Calculated properties

crystal; case; method; remark; result
pristine (100) surface of TiN; "bis(ethylcyclopentadienyl)ruthenium adsorbed on a full inhibitor layer of diethyl disulfide (bound by Et2S2 → 2 C2H5S*; 2.8 per nm²), less one molecule per cell,, 1.78 nm² cell"; transition-state theory on optB88-vdW//r2SCAN+rVV10; "not checked against measurements; with estimated vibrations"; "activation energy for molecular desorption from the Arrhenius equation at 250 °C 0.87 eV; base-10 logarithm of the rate constant for desorption of the intact molecule in s⁻¹ at 150 °C 7.9; base-10 logarithm of the rate constant for desorption of the intact molecule in s⁻¹ at 250 °C 9.9; base-10 logarithm of the rate constant for desorption of the intact molecule in s⁻¹ at 350 °C 11.2"
hydroxylated monoclinic HfO2(-111), with 2.3 terminal OH and 2.3 bridging OH per nm²; reaction O-H* + HfCp(NMe2)3 → O-Hf(NMe2)3* + CpH (HfCp(NMe2)3 = (cyclopentadienyl)tris(dimethylamido)hafnium), 1.31 nm² cell, gas at 10 Pa; transition-state theory on r2SCAN+rVV10; "this method missed its lab check on sticking probabilities; a lower path may exist; with estimated vibrations"; "log₁₀ of the Arrhenius prefactor for the surface reaction starting from the adsorbed state, in s⁻¹, at 250 °C 13.9; decadic logarithm of the rate coefficient in s⁻¹ for reaction out of the adsorbed state at 250 °C 6.2"
bare Cu(111); "reaction [C4H9S]* + Ru(acac)2(CO)2 → acac* + [C4H9S]Ru(acac)(CO)2 (Ru(acac)2(CO)2 = bis(acetylacetonato)dicarbonylruthenium) at a full inhibitor layer of butanethiol (bound by BuSH → C4H9S* + ½ H2; 6.1 per nm²), 1.48 nm² cell"; r2SCAN+rVV10; "not checked against measurements; a structure isn't fully relaxed; a surface atom is drawn up, over an unknown barrier; an inhibitor lifts off the surface, over an unknown barrier; from a constrained structure, not a true saddle"; "transition-state level, with the zero of energy at the separated reactants 4.18 eV; energy barrier with respect to the adsorbed state 4.58 eV"
cobaltocene-exposed amorphous SiO2 (4.1 OH·nm⁻²) carrying O-Co(C5H5)* from reaction with O-H*, with CpH released; reaction Co(C5H5)* + H2 → CoH(C5H5)* + H* (with that H on an atom that held the fragment), 1.45 nm² cell, gas at 10 Pa; transition-state theory on optB88-vdW//r2SCAN+rVV10; "not checked against measurements; a spin crossing wasn't calculated; an unconfirmed saddle; one patch of a glass that a learned potential made; the precursor's own reaction is doubtful; the product can fall back, so it assumes a further step that takes 1 s; the slab has a lower form; with estimated vibrations"; "log10 of the net rate per site in s⁻¹ at 150 °C, ignoring competing reactions -13.9; log10 of the net rate per site in s⁻¹ at 250 °C, ignoring competing reactions -13.6; log10 of the net rate per site in s⁻¹ at 350 °C, ignoring competing reactions -13.5; log10 of the net rate per site in s⁻¹ at 450 °C, ignoring competing reactions -13.4"
Ru(0001), with a quarter layer of O in hcp hollows (2×2); "reaction Ru(EtCp)2 → C14H17Ru* + H* (by C-H scission, with the H going to the surface's O; Ru(EtCp)2 = bis(ethylcyclopentadienyl)ruthenium) at a full inhibitor layer of aniline (bound by aniline → C6H6N* + ½ H2; 4.0 per nm²), 1.76 nm² cell"; rev-vdW-DF2//r2SCAN+rVV10; "not checked against measurements; the inhibitors move aside, over an unknown barrier"; "transition-state level, with the zero of energy at the separated reactants 1.93 eV; energy barrier with respect to the adsorbed state 2.52 eV; change in transition-state energy on inhibition, inhibited minus uninhibited, most favourable site on each surface 2.50 eV; energy change of reaction from isolated reactants to adsorbed products 1.49 eV"